Calculated properties

[r2SCAN with semicore states] a-Ga-Zn-O (cation ratio Ga:Zn = 1:5), Zn atom (bonded to 4 O at 1.87 to 2.12 Å), pristine, quenched model 7 (remark: such values missed their lab check; a learned potential made the glass): quadrupole coupling C_Q of ⁶⁷Zn = 25.3 MHz
[r2SCAN] a-Ga-Zn-O (cation ratio Ga:Zn = 1:2), Zn atom (bonded to 4 O; 2.85 Å from the defect) at interstitial H (charge +1; as a hydroxyl; nearest metals Zn at 2.4 Å, Zn at 2.4 Å, Zn at 2.4 Å, Ga at 2.6 Å and Zn at 2.8 Å) (remark: such values missed their lab check; a learned potential made the glass; includes a lasting rearrangement of the glass): quadrupole coupling C_Q of ⁶⁷Zn = 23.3 MHz, field-gradient asymmetry η = 0.15
[LAK on r2SCAN geometries] a-In-Zn-O (cation ratio In:Zn = 1:5), Zn atom (bonded to 4 O; 3.53 Å from the defect) at interstitial H (charge -1; as H on metal; nearest metals In at 1.8 Å, Zn at 2.7 Å, In at 2.8 Å, Zn at 2.9 Å and Zn at 2.9 Å) (remark: such values missed their lab check; a learned potential made the glass; usually not the lowest form at this charge; includes a lasting rearrangement of the glass): quadrupole coupling C_Q of ⁶⁷Zn = 10.9 MHz
[LAK on r2SCAN geometries] a-In-Zn-O (cation ratio In:Zn = 1:3), Zn atom (bonded to 4 O at 1.92 to 1.99 Å) (the higher in coupling of 2 such), pristine, quenched model 6 (remark: such values missed their lab check; a learned potential made the glass): quadrupole coupling C_Q of ⁶⁷Zn = 19.7 MHz
[r2SCAN] a-In-Zn-O (cation ratio In:Zn = 1:2), Zn atom (bonded to 4 O; 3.99 Å from the defect) at interstitial H (charge -1; as H on metal; nearest metals Zn at 1.7 Å, Zn at 2.0 Å, In at 2.0 Å, In at 2.8 Å and Zn at 3.3 Å) (remark: such values missed their lab check; a learned potential made the glass; it may ionize in a larger cell; usually not the lowest form at this charge; the sign means little, as η is near 1): quadrupole coupling C_Q of ⁶⁷Zn = 19.4 MHz, field-gradient asymmetry η = 0.97